First-principles data

La2Ru2Ag (I4/mmm) by PBE → calculated density 7.85 g cm⁻³, ΔE vs. competing phases 291 meV atom⁻¹, cohesive energy of the solid 4.82 eV per atom, DOS at E_F 1.11 per eV per atom
CsLiWO4 (C222_1) by r²SCAN → total magnetic moment per atom 0.00 Bohr magnetons per atom